DFT results

## Al2SnS4 in Cccm, orthorhombic
DFT-HSE06 results
ion-clamped dielectric constant: 6.44
index of refraction (n): 2.54
optical anisotropy Δn: 0.202
normal-incidence reflectance below the band gap: 0.189
electronic polarisability: 24.5 Å³ per formula unit

## ThCu2P2 in P-3m1, trigonal
DFT-r2SCAN results
ion-clamped dielectric constant: 20.9
lattice contribution to the permittivity ε_latt: 8.84
index of refraction (n): 4.57
optical anisotropy Δn: 0.309
normal-incidence reflectance below the band gap: 0.411
electronic polarisability: 18.7 Å³ per formula unit

## CsMn(CN)3 in Fm-3m, cubic
r²SCAN+U and HSE06 results
ion-clamped dielectric constant: 4.69
lattice contribution to the permittivity ε_latt: 5.13
index of refraction (n): 2.17
optical anisotropy Δn: 0.142
normal-incidence reflectance below the band gap: 0.136
electronic polarisability: 16.9 Å³ per formula unit

## In2SiO5 in Pnnm
DFT-HSE06 results
ion-clamped dielectric constant: 3.01
index of refraction (n): 1.74
optical anisotropy Δn: 0.037
normal-incidence reflectance below the band gap: 0.072
electronic polarisability: 11.0 Å³ per formula unit

## potassium μ-oxo-bis(pentachlororuthenate(IV)) (K4Ru2OCl10) in I4/mmm, tetragonal
DFT-HSE06 results
ion-clamped dielectric constant: 3.73
index of refraction (n): 1.93
optical anisotropy Δn: 0.486
normal-incidence reflectance below the band gap: 0.101
electronic polarisability: 47.6 Å³ per formula unit

## Mg4P6ON12 in I-43m, cubic
DFT-r2SCAN results
ion-clamped dielectric constant: 3.64
lattice contribution to the permittivity ε_latt: 3.85
index of refraction (n): 1.91
optical anisotropy Δn: 0.000
normal-incidence reflectance below the band gap: 0.097
electronic polarisability: 29.6 Å³ per formula unit

## brannerite-type zinc metavanadate
DFT-r2SCAN results
ion-clamped dielectric constant: 5.31
lattice contribution to the permittivity ε_latt: 13.6
index of refraction (n): 2.30
optical anisotropy Δn: 0.269
normal-incidence reflectance below the band gap: 0.156
electronic polarisability: 14.1 Å³ per formula unit

## Ge2Ta2O7 in Cmc21, orthorhombic
DFT-HSE06 results
ion-clamped dielectric constant: 4.96
index of refraction (n): 2.23
optical anisotropy Δn: 0.050
normal-incidence reflectance below the band gap: 0.145
electronic polarisability: 19.7 Å³ per formula unit